unimolecular rate theory on PBE0-D3(BJ) predicts that gaseous Al(CH2CHCH2)Cl2 (10 Pa in 100 Pa of N2) (remark: the same calculation in ωB97M-V missed its lab check on main-group rates) has an upper bound on the total one-step unimolecular decomposition rate constant, as log10(k/s⁻¹), at 100 °C of -13.7, an upper bound on the total one-step unimolecular decomposition rate constant, as log10(k/s⁻¹), at 200 °C of -8.1, an upper bound on the total one-step unimolecular decomposition rate constant, as log10(k/s⁻¹), at 300 °C of -4.4, an upper bound on the total one-step unimolecular decomposition rate constant, as log10(k/s⁻¹), at 400 °C of -1.6 and a T(k_tot,upper = 0.01 s⁻¹) for one-step unimolecular decomposition of 385 °C.
ωB97X-D3(BJ) gives gaseous SeOF4⁺ (doublet, cation of: tetrafluorooxoselenium) a Se–O distance of 1.702 angstrom, a shortest Se–F bond length (central atom to ligand) of 1.641 angstrom, a longest centre–ligand distance r_max(Se–F) of 1.673 angstrom, a smallest angle between two Se–F bonds at the same Se atom of 92 deg, a θ_max(F–Se–F) of 174 deg and a smallest F–Se–O valence angle of 87 deg.